r2SCAN ΔSCF on r2SCAN+rVV10 geometries run on Ru(0001) surface with a 1/4 ML p(2×2) oxygen adlayer in hcp hollow sites, surface Ru atom (bonded to 9 Ru, and to I of the adsorbate; 1.2 Å below the adsorbate-free surface's top heavy atom) beside intact adsorbed HI, areal coverage of 0.99 per square nanometer (remark: its lab check passed, but had no case like this; at best metastable, as a reacted form is lower) finished: Ru 3d5/2 core-level binding energy (CLBE, Fermi-level reference, aligned to one measured peak) = 279.59 eV, Ru 3d5/2 BE shift from the substrate signal = -0.41 eV, Ru 3d5/2 XPS shift due to initial-state effects, measured from the substrate's own peak = -0.40 eV, Ru 3d5/2 final-state shift vs. the substrate line = -0.01 eV